Compound & Space group & Method & Volume per atom [Å^3/atom] \\
\hline
triclinic LiInI4O12 & P-1 & PET-MAD-S 1.6+D3(BJ) (machine-learned potential) & 14.7 \\
monoclinic Cd2Hg2Mg5ZnSe10 & Pm & PET-OMAD-S (machine-learned potential) & 26.7 \\